| formula | system | method | remark | Pt 4f7/2 binding energy (referenced to the Fermi level, calibrated to one measured line) [eV] | ΔEB(Pt 4f7/2) relative to the substrate line [eV] |
|---|---|---|---|---|---|
| clean Pt(111) surface | surface Pt atom (bonded to 9 Pt, and to 2 Si of the adsorbate; 0.2 Å above the adsorbate-free surface's top heavy atom) beside reacted Si2H6 (split into 2 × SiH (on Pt) and 4 × H (on Pt)), coverage 0.94 × 10¹⁴ cm⁻² | PBEsol ΔSCF on r²SCAN+rVV10 geometries | its lab check passed, but had no case like this; other products may be lower | 71.91 | 0.85 |